With r2SCAN+rVV10, we obtain for a neutral Te vacancy (V_Te) in Cu2MgSnTe4 in I-42m a M_tot(with vacancy) − M_tot(pristine) of 0.00 μ_B.